formula & space group & functional & remark & formation energy [eV per atom] \\
\hline
Ti4GeC2P & P-6m2 & PET-MAD-S 1.6 (machine-learned potential) & - & -1.06 \\
ordered HgSe0.75S0.25 & Cm & rev-vdW-DF2 & - & -0.12 \\
Au2CdGeSe3Te & Cm & SOGGA & - & -0.10 \\
Hg2GeTe4 & I-4 & HSE06 & - & -0.19 \\
Ta6Te & C2/c & MS1 & doubtful: it includes the strain energy of another functional's geometry & 0.13 \\
Ge3N & Cmmm & r²SCAN+rVV10 & - & 0.54 \\
SrPd2Si2 & P4/nmm & r2SCAN & - & -0.74 \\
RuIn2 & P4/mmm & r²SCAN-L & - & -0.13 \\
ordered Ge1.5Si1.5N4 & P-6 & PET-OMAD-S (machine-learned potential) & - & -0.72 \\
AgCd5 & I4/mcm & PET-OMat-S (machine-learned potential) & - & -0.01 \\
FeIr4Mg3 & P4/mmm & r²SCAN+rVV10 & - & -0.26 \\
CeNiAlSn3 & Cmcm & HSE06 & - & -0.42 \\
NiPt3Te4 & Fmmm & r2SCAN & - & -0.24 \\
HfGaS2 & R-3m & r2SCAN & - & -1.17 \\
ordered Hf0.5Ti2.5GaO & Amm2 & optB88-vdW & doubtful: it includes the strain energy of another functional's geometry & -1.44 \\
Ge3H12AlN & R3m & rVV10 & - & 0.07 \\
ordered CsSbTe0.5Se1.5 & P1 & WC & doubtful: it includes the strain energy of another functional's geometry & -0.62 \\
Mn3SO8 & P2 & r2SCAN & not the ground state & -1.61 \\
CaMo2O4 & I41/amd & HSE06 & doubtful: it includes the strain energy of another functional's geometry & -2.10 \\
NbS2H & R3m & r2SCAN & doubtful: it includes the strain energy of another functional's geometry & -0.94 \\
NaIn2LaP2 & P-3m1 & vdW-DF2 & - & -0.33 \\
Y2Pd5Si2 & P4/mmm & r²SCAN+rVV10 & - & -0.99 \\
ordered In0.75Ga0.25Bi & R-3m & r2SCAN & - & 0.06 \\
Ru2BiO6 & P-31m & LAK & doubtful: it includes the strain energy of another functional's geometry & -1.24 \\
Ga6AsP5 & R3 & PBEsol & - & -0.38 \\
SbNbO4 & Cmc21 & r2SCAN & - & -2.31 \\
Cu2CdSiS3Se & Cm & revTPSS & doubtful: it includes the strain energy of another functional's geometry & -0.40 \\
ZrTaMo4 & Cmmm & AM05 & doubtful: it includes the strain energy of another functional's geometry & -0.10 \\
CrVZrN3 & P3m1 & r2SCAN & doubtful & -1.24 \\
Ti2CoPtSi2 & R3m & OFR2 & - & -0.52 \\
NbRu2Pt & P4/mmm & LDA & doubtful: it includes the strain energy of another functional's geometry & -0.41 \\
CsInSe3 & Cc & r2SCAN & - & -0.90 \\